formula & space group & case & method & remark & result \\
\hline
Ni2AgIn & P-6m2 & +3% biaxial strain in the (0001) plane & GGA-PBEsol & - & density of states N(E) averaged over approximately E$_F$ ± 0.4 eV 0.733 states/eV per atom; E$_{strained}$ − E$_{unstrained}$ 15.49 meV per atom; avg. in-plane stress (+ = tension) 5.090 GPa \\
AlNbO$_4$ & I4$_1$/a & - & SevenNet-l3i5 (machine-learned potential) & without LO-TO splitting & highest-frequency Γ mode without LO–TO splitting 766 1/cm \\